a mean-field microkinetic model on RPBE//rev-vdW-DF2 (worse than guessing on published processes) gives thermal ALD of CuAl on Al/Cu-terminated η2-CuAl(001) (axes b < c < a) from Cu(acac)2, then Al(CH3CH(CH2)CH3)3 (doses: 10 Pa for 2 s then 100 Pa for 10 s, with 5 s purges, acac: acetylacetonate) (remark: this model missed its lab check; growth from the precursor alone may be false; the precursor already loosens a ligand as it lands; the model has no sink for the precursor's carbon, so any that stays limits growth; saturation is unsure, as dense layers rebuild the surface; no growth of CuAl, with solid C favoured; that may be false, as this functional puts deposition too far uphill) a net per-cycle Al growth at 300 °C of 0.00 atoms/nm², a net per-cycle Cu growth at 300 °C of 0.00 atoms/nm², a net per-cycle Al growth at 400 °C of 0.00 atoms/nm² and a net per-cycle Cu growth at 400 °C of 0.00 atoms/nm².
a mean-field microkinetic model on rev-vdW-DF2 (worse than guessing on published processes) gives thermal ALD growth of NiAl on the Al-terminated NiAl(100) surface from sequential pulses of the diazadiene complex Ni(iPr-dad)2 and then AlH(CH3)2 (doses: 10 Pa for 2 s then 100 Pa for 10 s, with 5 s purges, iPr-dad: 1,4-diisopropyl-1,4-diazabutadiene) (remark: this model missed its lab check; the model has no sink for the precursor's carbon, so any that stays limits growth; the cycles deposit an excess of the co-reactant's metal, with solid AlN favoured; the co-reactant alone keeps depositing its own metal) a net per-cycle Al growth at 100 °C of 430 atoms/nm², a net per-cycle Ni growth at 100 °C of 0.00 atoms/nm², a net per-cycle Al growth at 300 °C of 560000 atoms/nm² and a net per-cycle Ni growth at 300 °C of 0.00 atoms/nm².
a mean-field microkinetic model on rev-vdW-DF2 (worse than guessing on published processes) gives plasma-free ALD of CoAl on Al/Co-terminated CoAl(110) using CoCl2(TMEDA) followed by Al(CH3)2Cl and then H2 (doses: 10 Pa for 2 s then 100 Pa for 10 s then 100 Pa for 10 s, with 5 s purges, tmeda: tetramethylethylenediamine) (remark: this model missed its lab check; the model has no sink for the precursor's carbon, so any that stays limits growth; self-limited growth) a net per-cycle Al growth at 400 °C of 2.5 atoms/nm² and a net per-cycle Co growth at 400 °C of 2.4 atoms/nm².
a mean-field microkinetic model on rev-vdW-DF2 (worse than guessing on published processes) gives thermal ALD of RuAl on Al/Ru-terminated RuAl(110) from Ru(Me-amd)2(CO)2, then Al(C2H5)3 (doses: 10 Pa for 2 s then 100 Pa for 10 s, with 5 s purges, Me-amd: N,N'-dimethylacetamidinate) (remark: this model missed its lab check; the precursor already loosens a ligand as it lands; the model has no sink for the precursor's carbon, so any that stays limits growth; no growth of RuAl, with solid C favoured; that may be false, as this functional puts deposition too far uphill) a net per-cycle Al growth at 100 °C of 0.00 atoms/nm², a net per-cycle Ru growth at 100 °C of 0.00 atoms/nm², a net per-cycle Al growth at 200 °C of 0.034 atoms/nm² and a net per-cycle Ru growth at 200 °C of 0.00 atoms/nm².